DFT results

ordered In0.5Ga0.5Sb [P4/mmm], uniaxially strained by +2% along [110] by DFT (LDA) => electronic DOS in a window of about ±0.2 eV centered on the Fermi energy 0.601 states/eV per atom, average Fermi velocity 8.490 10⁵ m/s
InGa2 [I4/mmm] by DFT-HSE06 (remark: doubtful: it relaxed to a cell whose proportions differ from the given one's by over 8%) => elastic constant C44 7.22 GPa
Sc2SbS [R-3m] by MACE-MPA-0 (machine-learned potential) (remark: without LO-TO splitting) => top zone-centre optical mode 255 cm-1
GdInSe2 [R-3m] by DFT-PBEsol => volume 27.7 Å^3/atom